Computed values

Ge substituting for In in In2Si2O7 (space group C2/m) (1 in 6) was studied in DFT (r2SCAN), where its a-axis lattice constant equals 6.636 Å, its b-axis length equals 8.603 Å, its c equals 4.684 Å, its mean dopant–neighbour distance over the 6 closest atoms equals 2.115 Å and its volume change per atom equals -1.027 %.
Within hybrid DFT (HSE06), Ti substituting for W in SrWO4 (space group C2/c) (1 in 4) is found to have an a-axis lattice constant of 5.458 Å, a c of 12.04 Å, a mean dopant–neighbour distance over the 4 closest atoms of 1.837 Å and a volume change per atom of 0.731 %.
An Au substitutional on Mg in MgHgZn$_{4}$Te$_{6}$ (space group P3m1) (1-in-4 replacement) was studied in DFT (r2SCAN), where its a-axis lattice constant equals 4.380 Å, its c equals 21.92 Å, its mean dopant–neighbour distance over the 4 closest atoms equals 2.734 Å and its volume change per atom equals -0.637 %.
Within r²SCAN+rVV10, an Al substitutional on Sn (2-fold site) in Sn$_{2}$InSbSe$_{5}$ (space group P2$_{1}$) (1-in-8 replacement) is found to have an a-axis lattice constant of 4.103 Å, a b-axis length of 13.18 Å, a c of 9.351 Å, a mean dopant–neighbour distance over the 2 closest atoms of 2.400 Å and a volume change per atom of 0.892 %.
Within DFT-PBEsol, a Pd substitutional on Cu in Co$_{2}$AgCu (space group I4/mmm) (1-in-9 replacement) is found to have an a-axis lattice constant of 3.574 Å, a c of 7.771 Å, a mean dopant–neighbour distance over the 12 closest atoms of 2.635 Å and a volume change per atom of 0.882 %.
An Ir substitutional on Ge in zirconium germanate (space group C2/c) (1-in-4 replacement) was studied in hybrid DFT (HSE06), where its a-axis lattice constant equals 7.129 Å, its b-axis length equals 10.48 Å, its c equals 5.006 Å, its mean dopant–neighbour distance over the 4 closest atoms equals 1.957 Å and its volume change per atom equals 1.529 %.
Within DFT (r2SCAN), LaPtCu4 (space group F-43m) is found to have an a-axis lattice constant of 7.159 Å.
Within DFT (r2SCAN), Sc$_{2}$IrCo (space group Fm-3m) is found to have an a-axis lattice constant of 6.372 Å, a D$_{calc}$ of 8.757 g cm⁻³, an average distance from each atom to its closest neighbor of 2.759 Å and a closest atom–atom distance of 2.759 Å.
Ti$_{4}$CuSi$_{4}$ (space group C2/m) was studied in DFT (r2SCAN), where its a-axis lattice constant equals 9.220 Å, its b-axis length equals 3.621 Å, its c equals 8.317 Å, its D$_{calc}$ equals 4.682 g cm⁻³, its average distance from each atom to its closest neighbor equals 2.425 Å and its β (conventional cell) equals 110.2 deg.
Within DFT (r2SCAN), a Co substitutional on Rh in NaRhSe$_{2}$ (space group R-3m) (1-in-7 replacement) is found to have an a-axis lattice constant of 3.756 Å, a c of 19.71 Å, a mean dopant–neighbour distance over the 6 closest atoms of 2.439 Å and a volume change per atom of -1.062 %.
Within DFT (r2SCAN), P substituting for Ru in RuO2 (space group Pa-3) (1 in 8) is found to have an a-axis lattice constant of 4.792 Å, a mean dopant–neighbour distance over the 6 closest atoms of 1.761 Å and a volume change per atom of -2.902 %.
Within DFT (r2SCAN), SrAgAl2Si (space group Imm2) is found to have an a-axis lattice constant of 4.233 Å, a b-axis length of 4.439 Å, a c of 11.07 Å, a D$_{calc}$ of 4.430 g cm⁻³, an average distance from each atom to its closest neighbor of 2.706 Å and a closest atom–atom distance of 2.512 Å.